Calculated properties

crystal & space group & system & theory & remark & M_tot per cell [μB] & largest local magnetic moment (spin contribution) [μB] \\
\hline
chalcopyrite CuAlS2 & - & Te-on-Al substitution (TeAl), 1/8 substitution & PBEsol+D3(BJ) & doubtful & 0.291 & 0.051 \\
Ca2Ga2O5 (calcium gallium oxide) & Ima2 & Co-on-Ga substitution (CoGa) (4-fold site), dopant: Co, 12.5% & PBEsol+U & - & 4 & 2.912 \\